| Compound | Space group | Theory | Remark | ΔE$_{mix}$ vs. R$\bar{3}$m K$_{2}$Sn$_{2}$O$_{3}$ and R$\bar{3}$m Rb$_{2}$Sn$_{2}$O$_{3}$ [meV/atom] |
|---|---|---|---|---|
| RbKSn$_{2}$O$_{3}$ | R$\bar{3}$m, No. 166 | MACE-MPA-0 (machine-learned potential) | doubtful: the cell and its end members may not have kept one structure | 4.372 |